MACE-MPA-0 (machine-learned potential) gives Fe2CoNi (space group P4/mmm, #123) a Hill-averaged shear modulus G_H of 50.16 GPa, an aggregate Young's modulus Y (VRH) of 135.4 GPa, an elastic stiffness coefficient c11 of 256.8 GPa, an elastic stiffness coefficient c12 of 50.72 GPa, an elastic stiffness coefficient c13 of 136.5 GPa and an elastic stiffness coefficient c33 of 199.2 GPa.